Task: estimate the r²SCAN result for CaCuIn3 (I4mm, No. 107).
Answer: cell volume per atom 23.7 Å³/atom